Simulation summary

tetragonal Ti₅C₂N₃ in I4/mmm, +0.5% (110) biaxial strain / DFT (PBEsol) / theoretical VBM–CBM gap 0.0 eV
orthorhombic potassium monofluorophosphate (K₂PO₃F) in Pnma / HSE06@PBE / theoretical VBM–CBM gap 6.5 eV
Pt3TeSSe4, sheet, +1.6% uniaxial strain along a shortest lattice vector, other dimensions held / DFT (PBEsol) / theoretical VBM–CBM gap 1.2 eV
cubic cesium tin bromide, uniaxial strain ε = -1% along [110] / PBE+D3(BJ) / theoretical VBM–CBM gap 0.4 eV
orthorhombic BaSrZr₂O₆ in Pmm2, +1.5% (001) biaxial strain / GW (G₀W₀@PBE) / theoretical VBM–CBM gap 4.5 eV
orthorhombic FeNiB₂ in Amm2, [001], [010] shear strain component = +1.5% / DFT (PBEsol) / theoretical VBM–CBM gap 0.0 eV
HfTe₂I₂, 2D sheet / HSE06 hybrid DFT / theoretical VBM–CBM gap 1.9 eV
hexagonal Gd2O3 in P-3m1 / HSE03 / theoretical VBM–CBM gap 5.2 eV; vs experiment: Gd2O3 (cubic, Ia-3): band gap = 5.4 eV